Calculated properties

At the DFT-PBE level, Ga4PAs2Sb (Pm) (remark: doubtful) shows a Debye temperature derived from elastic moduli of 312.3 K. At the DFT (LDA) level, the niobium selenide Nb2Se5 (Pmmn) shows a mean density of states in a window of roughly ±0.4 eV centred on EF of 0.429 states/eV per atom.